Compound	Space group	Case	Theory	Remark	Result
tantalum chromium tungsten nitride Ta4CrW3N4	I4mm	+1.5% (001) biaxial strain	GGA-PBEsol	-	volume 12.2 Å³/atom
Hg3CdS4	P-43m	-	r²SCAN	-	median optical transition energy E_med 3.287 eV
FeCuC5N6O	I4mm	+1.6% biaxial strain in the (110) plane, other dimensions held	GGA-PBEsol	-	magnetic moment 0.07 μB/atom
Rb2TiWN4	I-4	+2% biaxial strain in the (001) plane, other dimensions held	PET-OMat-S (machine-learned potential)	-	strain energy per atom 5.355 meV per atom; average in-plane stress (tensile positive) 2.103 GPa
hafnium niobium tin sulfide Hf2NbSnS8	P2/m	-	TPSS	-	electronic density of states near the Fermi level (within about 0.4 eV) 0.271 states/eV per atom
Mg3Be3Se5Te	P3m1	-	TM	-	m_h* (harmonic average over directions) 0.423 m₀
Ba2Pt2Au2BiAsSn2	Pm	-	LDA	doubtful	electronic density of states near the Fermi level (within about 0.2 eV) 0.333 states/eV per atom
intermetallic TiZnMg2	P4/mmm	-	WC	-	bulk modulus B 71 GPa